DFT results

InNa5S4 (P2_1/m), neutral V_Na center (site 3 of 4), 40-atom supercell; PBEsol (remark: doubtful); net μ_spin per cell 0.277 Bohr magnetons; largest on-site spin moment 0.022 Bohr magnetons
NbNiSn (F-43m), (110) surface, 6.3 Å film; optB86b-vdW; workfunction 4.65 eV
Hg3Se2Te(010) surface (Cc), t_film = 13.3 Å; r2SCAN+D4+SOC (remark: doubtful: it includes the strain energy of another functional's geometry); E_surf 0.24 J/m2
CaCo4La (F-43m), Ta_Ca center, substituted fraction x = 1/4; PBEsol+DMFT; largest local d moment surviving at long times in the paramagnet 0.440 Bohr magnetons; instantaneous d-shell moment (maximum over sites) 1.492 Bohr magnetons
Sc3As2Te (I4/mmm); PBEsol; density of states within about 0.4 eV of the Fermi energy 0.352 states/eV per atom
CaH4Pt(100) surface (Immm), t_film = 11.6 Å; HSE06; calculated lowest direct band-gap energy E_dir 2.277 eV
RhZn7 (Fm-3m), Pt substituting for Rh, 1 in 4; PBEsol; density of states within about 0.4 eV of the Fermi energy 0.298 states/eV per atom
Cu2RhZn5 (C2/m), neutral Zn_Rh center, 32-atom supercell, elemental reference states; PBEsol; defect formation enthalpy ΔHf 1.54 eV
C4Hf2SiTi (P3m1), Sc_Ti center, substituted fraction x = 1/4; PBEsol (remark: doubtful); energy of substitution 1.20 eV
Pt4S3Se7V (Cm), 2D sheet, 2-layer-thick film; r2SCAN (remark: doubtful); electron affinity 5.22 eV
AlSbTeZn(11-20) surface (R3m), t_film = 4.3 Å; r2SCAN; ionization potential 5.50 eV
AlIn2N6Sc3 (Amm2), Pb_In center (site 2 of 2), 12.5% Pb substitution; OFR2; calculated width of the largest electronic gap close to EF 1.089 eV; calculated HOMO-LUMO gap 0.000 eV
Al4Cu2Ir (Cmmm), neutral V_Ir center, 28-atom supercell; PBEsol; density of states within about 0.4 eV of the Fermi energy 0.238 states/eV per atom
1T-S2Ti (P-3m1), Cr_Ti center, substituted fraction x = 1/9; r2SCAN (remark: doubtful: it includes the strain energy of another functional's geometry); energy of substitution 2.35 eV
Ca2ScPt7P3 (I-4m2), neutral Pt vacancy (site 3 of 4), 26-atom cell, from the pure elements; SevenNet-l3i5 (machine-learned potential); defect formation enthalpy ΔHf 1.22 eV
Ni3Ti2 (Cmcm); MACE-MPA-0 (machine-learned potential); heat of formation -0.40 eV atom⁻¹
AuMg4Sn (R-3m), neutral Au_i center, 24-atom supercell; HSE06; density of states within about 0.4 eV of the Fermi energy 0.307 states/eV per atom
Ge5SiTa3 (C2); PET-OMat-S (machine-learned potential); polycrystalline shear modulus in the Voigt-Reuss-Hill approximation 96.03 GPa; VRH Young's modulus 238.8 GPa; maximum zone-centre phonon frequency ω_max of the modelled cell 343.2 cm⁻¹; energy of mixing ΔE_mix (reference states: TaSi2 and TaGe2, both in space group P6422) 13.00 meV atom⁻¹; Poisson's ratio (Hill) 0.243; longitudinal sound speed in the polycrystalline material 5.153 km/s
Fe4Ge3Si5 (C2); r2SCAN (remark: doubtful); electron effective mass 7.69 m0
LaSiZn (I4_1md); r2SCAN; cell volume per atom 22.5 A^3/atom
PtS6SnV (Cm), 2D sheet, layer count 1; rVV10 (remark: doubtful); electron affinity 5.79 eV
BaO6Ru2Sr (Imm2); HSE06; calculated VBM–CBM gap 0.00 eV
Co4Fe5Ni(101) surface (P4/m), t_film = 10.3 Å; r2SCAN+rVV10; density of states within about 0.2 eV of the Fermi energy 0.548 states/eV per atom; spin polarization near EF -54.63 %; largest on-site spin moment 3.237 Bohr magnetons
CaCoRuSi2(100) surface (I-4m2), t_film = 6.0 Å; MS-B86bl (remark: doubtful: it includes the strain energy of another functional's geometry); E_surf 1.93 J/m2
Ag3AuBa3, film, in (100) orientation,, film thickness ~11 Å, plane indexed on the ordered lattice; PBEsol; cell parameter a 4.657 Å; unit cell dimension b 16.91 Å; average nearest-neighbor distance 3.013 Å; thickness excluding van der Waals radii 9.648 Å
Fe7Ni2 (P-3m1); EAM (force field); lowest ω_opt(Γ) (< 0 if imaginary) 111.8 cm⁻¹
Ge6MoV2 (C222); r2SCAN; density of states within about 0.4 eV of the Fermi energy 0.454 states/eV per atom
LiSe2V(11-20) surface (R3m), t_film = 10.1 Å; HSE06; ionization potential 5.29 eV
YbMgGe (Pnma), (100) surface, 10.8 Å film; r2SCAN; workfunction 2.15 eV
CdS(11-20) surface (R3m), t_film = 4.1 Å; HSE12s; ionization potential 6.78 eV; vs measured: CdS (P63mc): ionisation energy 7.21 eV
inverse Heusler CoFe2Ge, Al_Co center, substituted fraction x = 1/8; PBEsol; energy of substitution 0.78 eV
Cd4ZnS5 (Imm2), (100) surface, 8.1 Å film; PBEsol+D3(BJ); electron affinity 4.31 eV